Computed values

crystal & space group & case & functional & remark & result \\
\hline
monoclinic O2Zr & - & C–Ti defect pair (C_O–Ti_Zr), charge -1, spin 1/2, on the O site with 4 Zr at a mean 2.21 Å, about C1 symmetry, nucleus: Zr with 6 O at 2.04 to 2.30 Å and 1 C at 2.35 Å, 2.35 Å from the atom with the most spin & PBEsol on HSE06 geometries & not checked against measurements; this charge is never the stable one & ⁹¹Zr nuclear quadrupole coupling constant (NQCC) -22.1 MHz \\
HfO2 & Pca21 & Zr on Hf's site next to Zr on Hf's site, charge -1, spin 1/2, about C1 symmetry, nucleus: Zr with 7 O at 2.08 to 2.40 Å, part of the defect, 3.23 Å from the atom with the most spin & HSE & not checked against measurements; the electron may be partly the host's own & ⁹¹Zr nuclear quadrupole coupling constant (NQCC) -16.1 MHz; EFG asymmetry parameter η 0.78 \\
HfZrO4 & Pc & Al on Hf's site next to Ga on Hf's site, polar orthorhombic phase, Hf and Zr in alternate (001) planes, charge -1, spin 1/2, about C1 symmetry, nucleus: Zr with 7 O at 2.02 to 2.31 Å, 2.22 Å from the atom with the most spin & HSE & this charge is never the stable one; the sign means little, as η is near 1 & ⁹¹Zr nuclear quadrupole coupling constant (NQCC) -33.9 MHz; EFG asymmetry parameter η 0.90 \\
zircon-type O4SiZr & - & N–P defect pair (N_O–P_Si), charge +1, spin 1/2, about Cs symmetry, nucleus: Zr with 7 O at 2.12 to 2.42 Å and 1 N at 2.33 Å, 2.33 Å from the atom with the most spin & r2SCAN on HSE06 geometries & - & ⁹¹Zr nuclear quadrupole coupling constant (NQCC) -32.3 MHz; spin density integrated over the atom's Voronoi cell -0.013 electrons \\
A-La2O3 & - & Zr–vacancy defect pair (Zr_La–V_O), charge 0, spin 1/2, on the O site with 4 La at a mean 2.39 Å, about Cs symmetry, nucleus: Zr with 4 O at 2.06 to 2.24 Å, part of the defect and with the most spin & DD-PBE0 on HSE06 geometries & not checked against measurements; this charge is never the stable one & ⁹¹Zr nuclear quadrupole coupling constant (NQCC) -78.7 MHz \\
cubic Y2O3 & Ia-3 & Zr on Y's site next to Zr on Y's site, charge -1, spin 1/2, on the Y site with 6 O at a mean 2.28 Å and the Y site with 6 O at a mean 2.28 Å, about C1 symmetry, nucleus: Zr with 6 O at 2.10 to 2.81 Å, part of the defect, 3.49 Å from the atom with the most spin & r2SCAN on HSE06 geometries & not checked against measurements & ⁹¹Zr nuclear quadrupole coupling constant (NQCC) -57.5 MHz \\
AlN & - & S–Zr defect pair (S_N–Zr_Al), charge -1, spin 1/2, about C1 symmetry, nucleus: Zr with 4 N at 2.13 to 2.50 Å and 1 S at 2.42 Å, part of the defect and with the most spin & DD-PBE0 on HSE06 geometries & not checked against measurements; the ground state is unsure & ⁹¹Zr nuclear quadrupole coupling constant (NQCC) 5.55 MHz \\